DFT results

* La-doped polar orthorhombic Hf₀.₅Zr₀.₅O₂ (Pca2₁) with La on 6.25% of cation sites and charge-compensating vacancies on 1.56% of O sites, (001) film, -2% epitaxial strain, one Hf₁₅Zr₁₅La₂O₆₃ SQS supercell: r2SCAN+rVV10 mean La charge state from Bader partitioning, positive for electron loss 2.13 e, mean Hf charge state from Bader partitioning, positive for electron loss 2.72 e, mean Zr charge state from Bader partitioning, positive for electron loss 2.68 e, mean O charge state from Bader partitioning, positive for electron loss -1.35 e